triclinic C10H3Br2Cl2IN2 [P1, #1]
functional: HISS
computed smallest direct gap: 4.522 eV

cubic GeF4 [I-43m, #217], at 1 GPa
functional: DD-r2SCANH
computed smallest direct gap: 12.61 eV
median energy of the optical transitions: 21.24 eV

trigonal Ga7AlS8 [P3m1, #156]
functional: vdW-DF2
computed smallest direct gap: 0.853 eV

rhombohedral Mo2SSeTe2 [R3m, #160]
functional: HSE06+D3(BJ)
computed smallest direct gap: 1.324 eV

trigonal Sn3S2Se4 [P-3m1, #164], P-3m1 order with 17% unlike pairs
functional: PBEsol+D3(BJ)
computed smallest direct gap: 1.043 eV

tetragonal Ba2TiO3F2 [P4/nmm, #129]
functional: PBEsol
computed smallest direct gap: 2.902 eV

rhombohedral Rb3K2LiAs2 [R-3m, #166], on the lattice of Rb3K2LiSb2
functional: DD-RSH-CAM
computed smallest direct gap: 1.031 eV

trigonal InAl5As3P3 [P3m1, #156]
functional: SOGGA11-X
computed smallest direct gap: 3.878 eV